Simulation summary

formula	space group	system	theory	remark	E_sol(Mn), W-rich, μ_Mn = E_bulk(Mn) [eV]	E_sol(Mn), C-rich, μ_Mn = E_bulk(Mn) [eV]
WC	P-6m2	Mn-on-C substitution, chemical-potential range limited by precipitation of the pure elements or by vacancies forming spontaneously, without other compounds as competing phases	r2SCAN	not checked against measurements	5.22	5.68